Computed values

Q: What does DFT (r2SCAN) give for trigonal La2PdPt3In2 (No. 156)?
A: The d_NN(Pt–In) is 2.76 Å, the d_NN(Pd–In) is 2.79 Å and the d_NN(La–Pt) is 3.07 Å.

Task: estimate the DFT (r2SCAN) result for LaFe2SiP (I4mm).
Answer: d_NN(Fe–P) 2.31 Å, d_NN(Fe–Si) 2.34 Å and d_NN(La–P) 3.15 Å

Q: What does DFT (r2SCAN) give for triclinic Ag4Al3 (No. 2)?
A: The d_NN(Ag–Al) is 2.74 Å.

Q: What does DFT (r2SCAN) give for orthorhombic Sr5Ga9 (No. 63)?
A: The nearest-neighbour spacing d(Ga–Ga) is 2.70 Å and the d_NN(Sr–Ga) is 3.17 Å.

Task: estimate the DFT (r2SCAN) result for Ag6CuSe4 (I-42m).
Answer: d_NN(Cu–Se) 2.65 Å and d_NN(Ag–Se) 2.74 Å

Q: What does r²SCAN+rVV10 give for orthorhombic C8H16CuN2O5 (No. 59)?
A: The d_NN(H–O) is 0.98 Å, the d_NN(H–C) is 1.09 Å, the d_NN(C–O) is 1.24 Å, the d_NN(N–C) is 1.48 Å and the d_NN(Cu–O) is 1.96 Å.

Q: What does DFT (r2SCAN) give for tetragonal CaLa14Al (No. 123)?
A: The nearest-neighbour spacing d(La–La) is 3.51 Å, the d_NN(La–Al) is 3.55 Å and the d_NN(Ca–La) is 3.73 Å.

Q: What does DFT (r2SCAN) give for orthorhombic Pd3Pt2Cu3 (No. 71)?
A: The d_NN(Pd–Cu) is 2.62 Å and the d_NN(Pt–Cu) is 2.66 Å.

Q: What does DFT (r2SCAN) give for tetragonal TaFe2Al5 (No. 139)?
A: The d_NN(Fe–Al) is 2.51 Å and the d_NN(Ta–Al) is 2.75 Å.

Task: estimate the r²SCAN+rVV10 result for Na6MoBr12 (R-3).
Answer: d_NN(Mo–Br) 2.47 Å and d_NN(Na–Br) 2.78 Å

Q: What does DFT (r2SCAN) give for hexagonal V4AuC2S (No. 187)?
A: The d_NN(V–C) is 2.00 Å, the d_NN(V–S) is 2.40 Å and the d_NN(V–Au) is 2.81 Å.

Q: What does r²SCAN+rVV10 give for monoclinic La6As3SeS2 (No. 12)?
A: The d_NN(La–As) is 3.00 Å, the d_NN(La–S) is 3.01 Å and the d_NN(La–Se) is 3.06 Å.

Q: What does DFT (r2SCAN) give for orthorhombic CsCuCdF6 (No. 74)?
A: The d_NN(Cu–F) is 1.87 Å, the d_NN(Cd–F) is 2.17 Å and the d_NN(Cs–F) is 3.05 Å.

Task: estimate the DFT (r2SCAN) result for Sc2CoPdC (P4/mmm).
Answer: d_NN(Co–C) 1.78 Å, d_NN(Sc–C) 2.29 Å and d_NN(Sc–Pd) 2.90 Å

Q: What does r²SCAN+U+rVV10 give for monoclinic CoFeBr6 (No. 12)?
A: The d_NN(Co–Br) is 2.53 Å and the d_NN(Fe–Br) is 2.55 Å.

Task: estimate the r²SCAN+U result for orthorhombic Cs2HgNpBr6 (No. 59).
Answer: d_NN(Np–Br) 2.76 Å, d_NN(Hg–Br) 3.63 Å and d_NN(Cs–Br) 3.66 Å